Sn$_{3}$GaAg$_{4}$Sr$_{2}$ (space group C222, No. 21), indium replacing tin (4-fold site), 1 out of 9; DFT-PBEsol; DOS near E$_{F}$ (about ±0.4 eV) 0.455 states/eV per atom
Bi$_{3}$Y$_{8}$SbTe$_{4}$ (space group R$\bar{3}$m, No. 166), sulfur replacing tellurium (site 1 of 2), 1 out of 8; r²SCAN+D3(BJ); DOS near E$_{F}$ (about ±0.4 eV) 0.399 states/eV per atom
Ag$_{3}$Pd$_{2}$Pt (space group P$\bar{3}$m1, No. 164), neutral silver vacancy defect, 36 atoms per supercell; DFT (r2SCAN); DOS near E$_{F}$ (about ±0.4 eV) 0.664 states/eV per atom
Pd5SnGe (space group P4/mmm), Cd substituting for Sn, 1 in 4; hybrid DFT (HSE06); DOS near E$_{F}$ (about ±0.4 eV) 0.176 states/eV per atom
Sn$_{4}$ZnCu$_{3}$Sr$_{2}$ (space group C222, No. 21), bismuth replacing tin (site 1 of 3), 1 out of 12; DFT-PBEsol; DOS near E$_{F}$ (about ±0.4 eV) 0.357 states/eV per atom
MoW$_{3}$C$_{4}$ (space group P$\bar{6}$m2, No. 187), neutral molybdenum vacancy defect, 32 atoms per supercell; rev-vdW-DF2; DOS near E$_{F}$ (about ±0.4 eV) 0.230 states/eV per atom
211 MAX phase AlV$_{2}$C, manganese replacing vanadium, 1 out of 16; DFT (r2SCAN); DOS near E$_{F}$ (about ±0.4 eV) 0.568 states/eV per atom
ZrHfY$_{2}$N$_{4}$ (space group P2/m, No. 10), neutral yttrium vacancy defect (site 1 of 2), 64 atoms per supercell; r²SCAN+SOC (remark: doubtful); DOS near E$_{F}$ (about ±0.4 eV) 0.189 states/eV per atom
Al$_{2}$In$_{2}$P$_{3}$Sb (space group Cm, No. 8); optB88-vdW; DOS near E$_{F}$ (about ±0.4 eV) 0.089 states/eV per atom
Pt$_{9}$Mg$_{2}$Sb (space group P4/mmm, No. 123); AM05; DOS near E$_{F}$ (about ±0.4 eV) 0.617 states/eV per atom
MnHf$_{3}$N (space group Cmcm, No. 63), neutral manganese vacancy defect, 30 atoms per supercell; DFT (r2SCAN); DOS near E$_{F}$ (about ±0.4 eV) 0.751 states/eV per atom
V$_{10}$Si$_{6}$C (space group P$\bar{3}$1m, No. 162), tungsten replacing vanadium (site 3 of 3), 1 out of 20; hybrid DFT (HSE06); DOS near E$_{F}$ (about ±0.4 eV) 0.487 states/eV per atom